Simulation summary

## MnYB in P4/nmm, no. 129
r²SCAN results
calculated energy gap: 0.0 eV

## Co₂FeTb₂ in Cmce, no. 64
r²SCAN results
remark: 4f levels left out
calculated energy gap: 0.0 eV